Calculated properties

crystal  symmetry  method  remark  formation energy referenced to the I-42d phases of LiGaTe₂ and LiAlTe₂ [meV/atom]
GaAlLi₂Te₄  I-4, tetragonal  LDA  doubtful: it includes the strain energy of another functional's geometry  0.626